DFT results

Compound, Space group, Case, Theory, Result
SbTe2, C2/m, -, DFT-LDA, DOS near E_F (about ±0.2 eV) 0.424 states/eV per atom
AlInO6SnSr, R3, "(11-20) biaxial strain, ε = -1%", DFT (PBEsol), volume 14 Å³/atom